First-principles data

F on N's site with added H near the interface of Al2O3 on GaN(0001), 0.4 Å into the GaN from interface 1, the Ga face, (0001), of GaN against Al2O3; TASK (remark: one site in one model; shallow levels aren't counted; includes a wider rearrangement of the stack); lowest-energy charge state with the Fermi level at the GaN valence band edge 3 e; favored charge state under n-type-limit conditions, E_F = E_C of GaN -1 e